First-principles data

Bi2CdSe4, ultrathin sheet, at the lattice parameters of PbBi2Se4 / HSE06+D3(BJ) / EA 4.9 eV
Ga4Te2SeS, ultrathin sheet / HSE (remark: doubtful: differences from other cells or methods may come from unequal k-meshes, smearings or other settings) / EA 3.5 eV
Sn2Ge2P2IBr, ultrathin sheet / GGA-PBEsol (remark: doubtful) / EA 4.3 eV
Mo2S3Se, ultrathin sheet, uniaxial strain ε_xx = -0.75%, x ∥ shortest lattice vector / HSE06@PBE (remark: doubtful) / EA 3.5 eV
Hf3ZrSe8, sheet, +2.25% biaxial strain in its plane / r²SCAN / EA 5.0 eV
NiMnP2S6, ultrathin sheet, uniaxial strain ε_xx = +1%, x ∥ shortest lattice vector / GGA-PBE / EA 5.1 eV
WSeTe, ultrathin sheet, +2.4% equibiaxial in-plane strain / r²SCAN+rVV10 / EA 3.9 eV
Bi2BrICl4, ultrathin sheet, +0.5% equibiaxial in-plane strain / GGA-PBEsol (remark: doubtful) / EA 4.3 eV
GaInSeTe, ultrathin sheet, -1.2% equibiaxial in-plane strain / AM05 (remark: doubtful) / EA 4.3 eV
HgCdI4, ultrathin sheet / GGA-PBE / EA 4.9 eV
tungsten(IV) sulfide, ultrathin sheet, uniaxial strain ε_xx = -0.5%, x ∥ shortest lattice vector / r²SCAN / EA 4.0 eV
BiSbSe3, sheet, -1% uniaxial strain along a shortest lattice vector / r²SCAN+D3(BJ) (remark: doubtful) / EA 5.0 eV
PbSn3S2Se2, ultrathin sheet / GGA-PBE (remark: doubtful) / EA 3.1 eV
Sn2PbBaF8, ultrathin sheet, +3% equibiaxial in-plane strain / HSE / EA 1.4 eV
ZrHfSe4, ultrathin sheet / r²SCAN / EA 5.1 eV
SnZrS2Se2, ultrathin sheet / HSE (remark: doubtful: the step to a band edge, which was taken from another method's bands, may not hold here) / EA 6.1 eV